First-principles data

reaction Rh(CH2CHCH2)* + O* → Rh* + CH2CH(CH2)O* on Rh(100) | RPBE//rev-vdW-DF2 (remark: this method puts whole depositions too far uphill) | reaction energy with each species adsorbed separately 0.56 eV